Simulation summary

We ran GW (G0W0@PBE) on zinc-blende GeC in F-43m (+2% (001) biaxial strain) and found that its computed minimum direct band gap is 3.963 eV.
When InGaSb2 in R-3m is calculated with vdW-DF-cx, the E_f is 0.01 eV atom⁻¹.
We ran DFT (r2SCAN) on Sc2GaAlO6 (scandium gallium aluminum oxide) in R3 and found that its frequency of the lowest Γ-point optical mode (negative values denote imaginary frequencies) is 201.3 cm-1.
We ran DFT (PBEsol) on TaReS2Te2 in Imm2 (+3% biaxial strain in the (010) plane, other dimensions held) and found that its DOS within ~0.4 eV of E_F is 0.510 states/eV per atom, its energy relative to the unstrained structure is 18.27 meV atom⁻¹ and its average in-plane stress (tensile positive) is 4.089 GPa.
We ran rVV10 on 2H-NbTe2 in P63/mmc and found that its bulk modulus is 37 GPa.
We ran DFT (r2SCAN) on W2MoO9 (tungsten molybdenum oxide) in P-3m1 (+1.2% (11-20) biaxial strain) (remark: doubtful) and found that its effective mass of electrons is 0.24 m_e.
We ran DFT-LDA on a 2D form of HfS2 (hafnium sulfide) (+3% in-plane uniaxial strain perpendicular to the shortest lattice vector, other dimensions fixed) and found that its computed E_g is 1.10 eV.
When Be2RuPt intermetallic in P4/mmm (at 4 GPa) is calculated with DFT (PBE), the atomic volume is 10.8 A^3/atom.